DFT results

Q: What does r2SCAN+rVV10 give for GaCl3 adsorbed on bare RuAl(110) (coverage 1.00 per nm², reacted: split into GaCl (on Ru) and 2 × Cl (on Al and Ru), 2 Ga-Cl bonds opened) (remark: this method missed its lab check; counts from the monomer, though the vapour can be largely dimers)?
A: The reactive adsorption energy relative to the gas-phase molecule (negative = exothermic) is -3.94 eV.

Q: What does PBEsol on rescaled r2SCAN geometries give for O interstitial migration in Mo₃Al (Pm3̄n, no. 223) (remark: not checked against measurements)?
A: The activation barrier for 3D migration neglecting zero-point vibrational energy is 0.36 eV and the activation energy for three-dimensional migration including r2SCAN zero-point energy is 0.33 eV.

Task: estimate the BEEF-vdW on rev-vdW-DF2 geometries result for an ordered monolayer of the silanetriol C11H26O4Si (O-H* + R-Si(OH)3 → O-Si(OH)2R* + H2O, R = 11-hydroxyundecyl) on hydroxylated α-Al2O3(0001), with 15.3 bridging OH per nm² (remark: not checked against measurements; the silanes aren't cross-linked; a small difference, which magnifies errors).
Answer: energy change per molecule added on taking the packing density from 3.41 to 5.11 per nm² (negative if energy is released) 0.7 eV

Task: estimate the DFT (r2SCAN) result for interstitial Cl in Ta (Im-3m) (under 1 bar each of HCl and H2, if no compound forms) (remark: not checked against measurements).
Answer: log₁₀ c_eq (dissolved Cl atoms per host atom, T = 100 °C) -38.0, log₁₀ c_eq (dissolved Cl atoms per host atom, T = 400 °C) -23.3 and log₁₀ c_eq (dissolved Cl atoms per host atom, T = 800 °C) -16.4

Q: What does r2SCAN-D4/SMD//B3LYP-D4 give for the HF-aided reaction of liquid water with SiH(SiH₃)₂-F (a cluster model of silicon after a halogen etch) that breaks the Si-F bond (adduct-free direct pathway, 1 M etchant, 3 added explicit waters) (remark: this method missed its lab check)?
A: The largest free energy barrier at 25 °C measured from the reactants or any preceding minimum is 60.3 kJ/mol and the log10 of the Eyring rate constant per bond (s⁻¹) at 25 °C and 1 M etchant is 2.2.

Q: What does HSE06 on r2SCAN+rVV10 geometries give for antipolar orthorhombic Pbca Hf₀.₅Zr₀.₅O₂ with a nickel cation fraction of 6.25% and a compensating oxygen-vacancy concentration of 3.12% of O sites (stress-free, Hf₁₅Zr₁₅Ni₂O₆₂ SQS supercell, one configuration) (remark: not checked against measurements)?
A: The calculated energy band gap (counting any defect levels) is 4.45 eV.

Q: What does DFT (r2SCAN) give for N(O)–W(Hf) in HfZrO₄ (HZO) (Pc, no. 7) (polar orthorhombic phase, alternating Hf/Zr (001) layers, charge state +1, O site coordinated by 2 Hf (2.04–2.13 Å) and 1 Zr (2.17 Å)) (remark: such values missed their lab check)?
A: The initial-state ΔE_B(O 1s), defective minus perfect crystal, for a single atom 3.1 Å from the defect centre (lower signed value of 2 site types there) is 0.12 eV, the initial-state ΔE_B(O 1s) w.r.t. perfect crystal (one atom at r = 3.1 Å from defect center, higher-valued of 2 site types at this r) is 0.18 eV, the O 1s E_B(defective) − E_B(pristine) in the initial-state picture for an atom 3.2 Å from the defect centre is 0.06 eV, the O 1s E_B(defective) − E_B(pristine) in the initial-state picture for an atom 3.4 Å from the defect centre is 0.22 eV, the initial-state ΔE_B(O 1s), defective minus perfect crystal, for a single atom 3.5 Å from the defect centre (lower signed value of 2 site types there) is 0.17 eV and the initial-state ΔE_B(O 1s) w.r.t. perfect crystal (one atom at r = 3.5 Å from defect center, higher-valued of 2 site types at this r) is 0.23 eV.

Q: What does DD-r2SCAN give for C(Si)–F(O) in α-quartz silica (P3₂21, no. 154) (most stable geometry for each charge state) (remark: depends on the cell's size; its two charges lie on unlike sites or axes; not checked against measurements)?
A: The pressure coefficient of ε(0/-1) − E_V is -190 meV/GPa and the d[E_C − ε(0/-1)]/dP is 319 meV/GPa.

Task: estimate the LC-ωPBE-D3(BJ)/SMD//B3LYP-D4 with no outer waters result for the complexation equilibrium [Cu(H₂O)₆]²⁺ + C₇H₃NO₄²⁻ ⇌ [Cu(C₇H₃NO₄)(H₂O)₂] + 4 H₂O in water (ligand, in any protonation state: dipicolinate) (remark: the same calculation in ωB97M-V/SMD missed its lab check; the method's mean absolute error on like measurements is 8.8 log units).
Answer: base-10 logarithm of the binding constant K at 25 °C 29.1

Q: What does r2SCAN-D4//ωB97X-D3(BJ) give for gaseous La(iPr-fmd)2⁻ (singlet, anion of: bis(N,N'-diisopropylformamidinato)lanthanum)?
A: The triplet energy relative to the singlet (without ZPE) is 0.09 eV.

Q: What does harmonic transition-state theory on r2SCAN+rVV10//rev-vdW-DF2 give for the reaction AlH3(N(CH3)3)* → AlH2(N(CH3)3)* + H* on Al/Ni-terminated NiAl(110) (remark: the same calculation in rev-vdW-DF2 missed its lab check on barriers)?
A: The log₁₀ of the forward rate constant k_f (s⁻¹) at 200 °C is 12.5, the log₁₀ of the forward rate constant k_f (s⁻¹) at 300 °C is 12.7, the log₁₀ of the forward rate constant k_f (s⁻¹) at 400 °C is 12.7, the log10 of the reverse rate constant in s⁻¹ at 300 °C, per site at unit coverages is 11.0 and the log10 of the reactive sticking probability at 300 °C is 0.0.

Task: estimate the B2GP-PLYP-D3(BJ)//ωB97X-D3(BJ) result for gaseous MoBr2(CO)3⁺ (doublet, cation of: dibromotricarbonylmolybdenum).
Answer: quartet-state electronic energy with respect to the doublet state 0.51 eV

Q: What does DFT (r2SCAN) give for a Zn atom (bonded to 4 O; 3.88 Å from the defect) at an O vacancy holding one H (charge -1; as H on metal; the missing O was bonded to 2 In and 1 Ga; nearest metals Ga at 1.5 Å, In at 1.7 Å, In at 2.3 Å, Ga at 3.8 Å and In at 3.9 Å) in amorphous multicomponent oxide with In, Ga and Zn cations in a mole ratio of 2:1:1 (remark: not checked against measurements; a learned potential made the glass; metals trap two of the electrons, and in HSE06 such forms are almost never as stable as charge +1; without the cell's charged background, about 0.2 eV higher per unit of positive charge; with the core hole its sign may differ)?
A: The ΔE_B(Zn 1s, initial state) with respect to the pristine-film Zn average is 0.01 eV and the initial-state Zn 1s core-level shift (CLS) from the same atom's binding energy in the pristine structure is -0.12 eV.

Task: estimate the r2SCAN+rVV10//rev-vdW-DF2 result for the decomposition of surface-bound CH₃C(CH₂)NC to surface-bound CH₃C(CH)NC and hydrogen adatom on Ni(111) (remark: not checked against measurements).
Answer: ΔE_r (each adsorbed species calculated separately) -0.12 eV

Q: What does transition-state theory on RPBE//r2SCAN+rVV10 give for the ligand transfer F* + AlCl(CH3)2 → CH3* + AlFCl(CH3), which hands CH3 to a top Y atom (originally bonded to 8 F) on YF3(010) (1.66 nm² cell) (remark: r2SCAN+rVV10 missed its lab check on barriers; a higher saddle may lie on the way; a lower path may exist; the products lie above the transition state)?
A: The log10 of the rate per vacant site in s⁻¹ for barrier crossing from the gas phase, 1 Torr and 250 °C is -12.6, the log10 of the rate per vacant site in s⁻¹ for barrier crossing from the gas phase, 1 Torr and 350 °C is -10.7, the log10 of the kinetic constant in s⁻¹ for the adsorbed molecule passing over the barrier at 150 °C is -5.8, the log10 of the kinetic constant in s⁻¹ for the adsorbed molecule passing over the barrier at 250 °C is -2.4 and the log10 of the kinetic constant in s⁻¹ for the adsorbed molecule passing over the barrier at 350 °C is 0.0.

Task: estimate the DFT (r2SCAN) result for an O atom (bonded to 3 In and 1 Zn; 2.98 Å from the defect) at an O vacancy (charge 0; the missing O was bonded to 3 In and 1 Ga; nearest metals In at 2.2 Å, Ga at 2.2 Å, In at 2.4 Å, In at 2.8 Å and In at 3.0 Å) in amorphous InGaZnO4 of low density (5.53 g/cm³) (remark: such values missed their lab check; a learned potential made the glass).
Answer: ¹⁷O C_Q 1.47 MHz and η (EFG) 0.40

Q: What does RPBE on rescaled r2SCAN geometries give for a free-standing 0.45 nm thick (100) film of RhAl (Pm-3m) (3 atomic layers, both faces Al-terminated) (remark: not checked against measurements; the relaxation wasn't fully converged)?
A: The excess energy with respect to bulk at 0 K with metallic aluminum as the reference for surplus atoms is 0.533 eV per atom and the excess energy normalised by nominal surface area (T = 0 K, extra atoms referred to aluminum metal) is 1.41 J/m2.

Q: What does r2SCAN-D4//ωB97X-D3(BJ) give for the gas-phase dissociative ionization e⁻ + Ru(NMe2)2 → Ru(NMe2)⁺ + NMe2 + 2 e⁻ (remark: not checked against measurements; a ground state's spin is unsure)?
A: The thermochemical reaction threshold ΔE(0 K) is 9.59 eV.

Q: What does r2SCAN-D4//ωB97X-D3(BJ) give for the gas-phase dissociative electron attachment e⁻ + In(EtCp)Me → In(EtCp) + CH3⁻ (remark: not checked against measurements)?
A: The thermochemical reaction threshold ΔE(0 K) is 0.36 eV.

Q: What does DFT (r2SCAN) give for a Ga atom (bonded to 4 O; 3.23 Å from the defect) at an O vacancy (charge +2; the missing O was bonded to 4 In; nearest metals In at 2.0 Å, In at 2.2 Å, In at 2.5 Å, Ga at 3.2 Å and In at 3.5 Å) in amorphous indium-gallium oxide (1:2 In:Ga) (remark: not checked against measurements; a learned potential made the glass; includes a lasting rearrangement of the glass; without the cell's charged background, about 0.2 eV higher per unit of positive charge; with the core hole its sign may differ)?
A: The ΔE_B(Ga 1s, initial state) with respect to the pristine-film Ga average is 0.44 eV and the initial-state Ga 1s core-level shift (CLS) from the same atom's binding energy in the pristine structure is 0.29 eV.

Q: What does harmonic transition-state theory on rev-vdW-DF2 give for the reaction Ru(cymene)(chd)* → Ru(cyclo[CH2CHCHCHCHCH])(cymene)* + H* on Ru(0001) precovered with 5.0 H per nm² (1.59 nm² cell, chd: 1,3-cyclohexadiene, cymene: p-cymene) (remark: this method missed its lab check on clean surfaces' barriers; the search may have missed a lower arrangement of the layer; may be too fast, as any rise to the separated fragments isn't counted)?
A: The log₁₀ of the forward rate constant k_f (s⁻¹) at 200 °C is 5.7, the log₁₀ of the forward rate constant k_f (s⁻¹) at 300 °C is 7.1 and the log₁₀ of the forward rate constant k_f (s⁻¹) at 400 °C is 8.1.

Q: What does HSE06 on r2SCAN geometries give for a Zn atom (bonded to 4 O; 3.85 Å from the defect) at an O vacancy (charge +2; the missing O was bonded to 3 In and 1 Zn; nearest metals In at 2.1 Å, Zn at 2.1 Å, In at 2.3 Å, In at 2.7 Å and In at 3.3 Å) in amorphous multicomponent oxide with In, Ga and Zn cations in a mole ratio of 2:1:2 (remark: such values missed their lab check; a learned potential made the glass)?
A: The ⁶⁷Zn quadrupolar coupling constant C_Q is 18.6 MHz.

Q: What does DFT (r2SCAN) give for a Ga atom (neighbours O at 1.79, 1.83 and 1.84 Å; nearest metal Ga at 2.88 Å; 1.75 Å from the defect) at an O vacancy (charge +1; the missing O was bonded to 2 Ga and 1 Zn; nearest metals Ga at 1.7 Å, Ga at 1.7 Å, Zn at 2.2 Å, Zn at 2.7 Å and Zn at 3.6 Å) in amorphous gallium-zinc oxide (1:2 Ga:Zn) (remark: a learned potential made the glass; this form is never the stable one in HSE06)?
A: The s-projected atomic spin population (PAW sphere) is 0.019 electrons, the p-electron spin moment of the atom within its PAW sphere is 0.056 electrons and the n_d↑ − n_d↓ in the atom's PAW sphere is 0.016 electrons.

Task: estimate the DFT-LDA result for Y-doped wurtzite Al₀.₆₇Sc₀.₃₃N with Y on 16.7% of cation sites ((0001)-oriented film at +3% biaxial strain, single Al₂₄Sc₁₆Y₈N₄₈ special quasirandom structure) (remark: the same calculation in r2SCAN+rVV10 missed its lab check).
Answer: square of the thickness-mode electromechanical coupling factor k_t 31.9 %

Q: What does PBE0-D3(BJ) give for the gas-phase reaction ZnMe(NEt2) → Zn(NEt2) + Me (remark: the same calculation in ωB97M-V missed its lab check)?
A: The bond dissociation energy at 298 K (as an enthalpy) is 310.1 kJ/mol and the ΔS_rxn at 298 K and 1 bar is 153 J/(mol K).

Task: estimate the DFT (r2SCAN) result for an In atom (bonded to 4 O and 1 H; to 4 O without the defect; 1.98 Å from the defect) at interstitial H (charge -1; as H on metal; nearest metals Zn at 1.7 Å, In at 2.0 Å, Ga at 2.9 Å, Zn at 2.9 Å and Zn at 3.2 Å) in amorphous multicomponent oxide with In, Ga and Zn cations in a mole ratio of 3:1:2 (remark: such values missed their lab check, which had only other elements; a learned potential made the glass; usually not the lowest form at this charge).
Answer: QCC C_Q for In-115 -203 MHz and η (EFG) 0.42

Task: estimate the r2SCAN with HSE06 band edges result for Mn(Zr) in m-zirconia (remark: this method missed its lab check on levels).
Answer: zero-phonon line for electron capture in charge state 0 2.78 eV, Franck–Condon shift for electron capture at charge 0 1.12 eV, average phonon energy for electron capture in charge state 0 69 meV, lower bound on the Huang–Rhys factor S for electron capture in charge state 0 16.3, classical CC-diagram barrier to nonradiative electron trapping by a defect of charge 0 0.61 eV and PL band width W(300 K) for electron capture by the 0 state 0.70 eV

Q: What does hybrid DFT (HSE06) give for Niᵢ in monoclinic hafnium oxide (charge +1, spin 1/2, about Ci symmetry, nucleus: Hf with 7 O at 2.05 to 2.22 Å, 2.93 Å from the atom with the most spin, mean of 2 alike)?
A: The net spin within the atom's Voronoi cell is -0.002 electrons and the atomic d spin population ρ_d (PAW sphere) is -0.002 electrons.

Task: estimate the scalar-relativistic MP2 result for an isolated pair of neutral Cr and Pd atoms (lowest electronic state found, head-on collision, by centre-of-mass energy) (remark: not checked against measurements).
Answer: closest-approach distance at 30 eV 1.266 Å, closest-approach distance at 100 eV 1.027 Å, closest-approach distance at 300 eV 0.808 Å, closest-approach distance at 1000 eV 0.600 Å and closest-approach distance at 3000 eV 0.4187 Å

Task: estimate the RPBE result for the asymmetric 90° grain boundary (-2 -2 1)/(1 2 -2) in C49 ZrSi2 (remark: not checked against measurements; nearly the same lattice carries on across it, as at a twin).
Answer: grain boundary energy (γ_gb) 0.74 J/m2

Q: What does transition-state theory with Eckart tunneling on ωB97M-V//ωB97X-D3(BJ) give for the gas-phase ligand exchange Cu(Me-amd) + BH3 → CuH + BH2N(C(CH3)(NCH3))(CH3) (Me-amd: N,N'-dimethylacetamidinate) (remark: not checked against measurements; in ωB97M-V at 300 °C it's limited by collisions, so only an upper bound; overstated, as the saddle lies below the reactants; the pair may be trapped as a complex)?
A: The high-pressure-limit log₁₀(reaction efficiency per collision) at 100 °C is 0.0, the high-pressure-limit log₁₀(reaction efficiency per collision) at 200 °C is 0.0, the high-pressure-limit log₁₀(reaction efficiency per collision) at 300 °C is 0.0 and the high-pressure-limit log₁₀(reaction efficiency per collision) at 400 °C is 0.0.

Task: estimate the ωB97X-D3(BJ) result for gaseous AlCl3(SMe2)⁻ (doublet, in loosely held pieces, anion of: trichloro(dimethyl sulfide)aluminium).
Answer: shortest Al–Cl interatomic distance 2.152 Å and aluminum–sulfur distance 2.223 Å